Calculated properties

indium zinc oxide (amorphous, 1 In per 2 Zn), O atom (bonded to 1 In and 3 Zn; 2.44 Å from the defect) at interstitial H (charge +1; as a hydroxyl; nearest metals Zn at 2.3 Å, Zn at 2.5 Å, Zn at 2.5 Å, In at 2.6 Å and Zn at 2.7 Å) by HSE06 on r2SCAN geometries (remark: such values missed their lab check; a learned potential made the glass) → ¹⁷O quadrupole coupling C_Q (eQV_zz/h) 3.83 MHz
6-layer WSe2 film with stacking AbA BcB AbA CaC BcB CaC, lettered from the bottom, sites lettered from the bottom, anions in capitals by r2SCAN+rVV10 (remark: not checked against measurements) → absolute Γ-point VBM position (referenced to the vacuum above) -5.003 eV, layer-projected weight of the valence band maximum (VBM) on layer 1 from the bottom 10 %, layer-projected weight of the valence band maximum (VBM) on layer 2 from the bottom 40 %, layer-projected weight of the valence band maximum (VBM) on layer 3 from the bottom 35 %, layer-projected weight of the valence band maximum (VBM) on layer 4 from the bottom 13 %, layer-projected weight of the valence band maximum (VBM) on layer 5 from the bottom 2 %
amorphous Ga2O3, O atom (bonded to 3 Ga; 3.81 Å from the defect) at interstitial H (charge -1; as a hydroxyl; nearest metals Ga at 2.4 Å, Ga at 2.5 Å, Ga at 2.7 Å, Ga at 2.7 Å and Ga at 2.8 Å) by r2SCAN (remark: not checked against measurements; a learned potential made the glass; metals trap two of the electrons; without the cell's charged background, about 0.2 eV higher per unit of positive charge; with the core hole its sign may differ) → initial-state chemical shift of the O 1s binding energy from its mean in the defect-free film -0.23 eV, initial-state O 1s core-level shift (CLS) from the same atom's binding energy in the pristine structure 0.07 eV
wurtzite gallium mononitride, substitutional Ag on the Ga site, charge +1, spin 3/2, about C3v symmetry, nucleus: N with 4 Ga at 1.93 to 1.96 Å, 4.93 Å from the atom with the most spin, mean of 6 alike by HSE06 → isotropic ¹⁴N hfcc 0.92 MHz, nitrogen-14 anisotropic hyperfine parameter (A∥ − a)/2 0.66 MHz, CQ(¹⁴N) 0.17 MHz, electric field gradient asymmetry parameter 0.38, atomic spin population (Voronoi partitioning) 0.034 electrons, spin-up minus spin-down s occupation in the atom's PAW sphere 0.002 electrons
tetragonal strontium titanium trioxide, substitutional Os on the Ti site, charge +1, spin 3/2, about C1 symmetry, nucleus: O with 1 Os at 1.93 Å, 1 Ti at 2.06 Å and 2 Sr at 2.73 to 2.75 Å, 1.93 Å from the atom with the most spin by DD-PBE0 on HSE06 geometries (remark: some of the distortion may be the host's own) → ¹⁷O hyperfine coupling (Axx + Ayy + Azz)/3 -2.57 MHz, electron–nuclear dipolar coupling constant T for ¹⁷O (A∥ = A_iso + 2T) 4.57 MHz, ¹⁷O nuclear quadrupole coupling e²Qq/h -4.01 MHz, atomic spin population (Voronoi partitioning) 0.171 electrons
polar orthorhombic (Pca21) HfO2 with Y on 3.12% of the cation sites and P on 3.12% of the cation sites, stress-free, one quasi-random Hf30YPO64 cell by LDA (remark: not checked against measurements) → BH 220 GPa, shear modulus (Voigt–Reuss–Hill average) 107 GPa
Si–Si bond rupture in aqueous medium with HF2⁻ as the etching species (silicon represented by the cluster Si(OH)3–Si(SiH3)3), 3 further explicit waters, etchant at 1 mol/L, associative path by ωB97M-V/SMD//B3LYP-D4 (remark: this method missed its lab check) → Gibbs free energy of association of the separated reactants into the reactant complex at 25 °C 9.3 kJ mol⁻¹, Gibbs energy of activation Δ‡G for TS1 measured from the isolated reactants (formation of the Si-F bond, 25 °C) 41.8 kJ mol⁻¹, ΔG(INT1, adduct) at 25 °C relative to separated reactants 22.0 kJ mol⁻¹, free energy of the second transition state (Si–Si bond breaking) with respect to the isolated reactants at 25 °C 33.3 kJ mol⁻¹, Gibbs free energy of the second intermediate (bond cleaved, new group on the central atom) relative to the separated reactants at 25 °C -2.3 kJ mol⁻¹, ΔG(separated reactants → TS3) at 25 °C with 3 H transfers in TS3 13.3 kJ mol⁻¹
Ru(0001)-(2×2)-O (hcp hollow, 1/4 ML), band of the Al-C stretch of CH3 bonded to Al (mixed with the rock of CH3 bonded to Al; one mode per cell) at the reacting site after the step AlMe3 → AlMe2* + Me*, 1.0 nm² cell by PBEsol (remark: the product may have lower forms) → average interatomic distance in the bonds that stretch 1.949 Å
AlInSe2Te in a single α-In2Se3-type layer with bottom-up stacking Se, Al, Te, In, Se, relaxed from a polar start, fourfold metal below and sixfold above by LDA (remark: not checked against measurements; rough, as the gap is nearly or fully closed; the polar form is unstable; another form is lower than the polar one) → VBM relative to the vacuum level above -5.458 eV, conduction band minimum relative to the top vacuum level -5.458 eV
bare m-HfO2(-111), reaction GaEt3 → GaEt2* + Et* (dissociative adsorption), 1.31 nm² cell by transition-state theory on ωB97M-V//r2SCAN+rVV10 (remark: r2SCAN+rVV10 missed its lab check on barriers; a lower path may exist) → log10 k_ads→TS (k in s⁻¹) at 100 °C 6.1, log10 k_ads→TS (k in s⁻¹) at 200 °C 7.6, log10 k_ads→TS (k in s⁻¹) at 300 °C 8.6, log10 k_ads→TS (k in s⁻¹) at 400 °C 9.2
4H-carborundum [P6_3mc, No. 186], vacancy–Ge complex (Va_C–Ge_Si), in its lowest form at each charge by r2SCAN (remark: not checked against measurements) → relaxation volume in charge state +2 with the Fermi level at the valence band maximum 2.2 Å³, charge-state +2 relaxation volume, Fermi level pinned to the conduction band edge 2.9 Å³, change in formation energy per unit tensile biaxial strain in the (001) plane for charge state +2 with the Fermi level at the valence band maximum -95 meV/%, lowest slope of formation energy vs. tensile strain among defect orientations, uniaxial stress along [100], charge +2, Fermi level at the valence band maximum -62 meV/%, formation energy change per unit tensile strain under [100] uniaxial stress, highest value over orientations, q = +2, EF at the valence band maximum -26 meV/%
the reaction Ir(acac)(CO)2* → Ir(CO)2* + acac* on Ir(111) precovered with 15.5 Zn per nm², 1.61 nm² cell, acac: acetylacetonate by harmonic transition-state theory on optB88-vdW//rev-vdW-DF2 (remark: the same calculation in rev-vdW-DF2 missed its lab check on clean surfaces' barriers; DFT didn't follow the whole path; may be too fast, as any rise to the separated fragments isn't counted) → log10 of the forward rate coefficient in s⁻¹ at 200 °C 4.9, log10 of the forward rate coefficient in s⁻¹ at 300 °C 6.3, log10 of the forward rate coefficient in s⁻¹ at 400 °C 7.2, log₁₀ of the surface reaction probability per collision from the gas phase at 300 °C -2.4
bare Ge(100), with buckled dimers (p(2×2)), reaction NH3 → NH2* + H* (dissociative adsorption), 1.28 nm² cell by r2SCAN+rVV10 → R(H-Ge) in the transition-state geometry, new bond 1.72 Å, R(N-Ge) in the transition-state geometry, new bond 1.95 Å, TS bond length of the H–N bond that is cleaved 1.64 Å, lower bound on the imaginary frequency of the transition state 978 cm^-1
OH-terminated α-cristobalite SiO2(101) with 4.9 OH nm⁻² as single silanols, reaction O-Ta(NtBu)(NMe2)2* + NH3 → O-Ta(NtBu)(NH2)(NMe2)* + HNMe2 (co-reactant's ligand exchange; following O-H* + Ta(NtBu)(NMe2)3 → O-Ta(NtBu)(NMe2)2* + HNMe2; the grafted Ta is bonded to one O of the surface), 1.63 nm² cell by transition-state theory on rev-vdW-DF2//r2SCAN+rVV10 (remark: r2SCAN+rVV10 missed its lab check on barriers; a lower path may exist) → decadic logarithm of the rate of passage over the barrier (s⁻¹ per empty site) starting from gas at 1 Torr and 100 °C -1.3, decadic logarithm of the rate of passage over the barrier (s⁻¹ per empty site) starting from gas at 1 Torr and 200 °C -0.7, decadic logarithm of the rate of passage over the barrier (s⁻¹ per empty site) starting from gas at 1 Torr and 300 °C -0.2, decadic logarithm of the rate of passage over the barrier (s⁻¹ per empty site) starting from gas at 1 Torr and 400 °C 0.1, log10 surface reaction rate constant (s⁻¹, from the adsorbed state, 100 °C) 2.6, log10 surface reaction rate constant (s⁻¹, from the adsorbed state, 200 °C) 4.8
gaseous SeCl(NiPr2), name: chloro(diisopropylamido)selenium by binary-encounter-Bethe (BEB) theory on G0W0 levels//ωB97X-D3(BJ) (remark: this method missed its lab check) → maximum of the total ionization cross section σ_ion(E) for electron collisions 27.8 Å²
initially bare Si(111), with adatoms and rest atoms (2×2), after adsorbing 2.6 Cl per nm², removal of one surface atom as SiCl2(g), 1.53 nm² cell by rev-vdW-DF2//r2SCAN+rVV10 (remark: not checked against measurements; a rebuilt layer, which a real surface needn't reach; an upper bound) → lowest removal energy found among the sites, with any ligands supplied by the surface 4.18 eV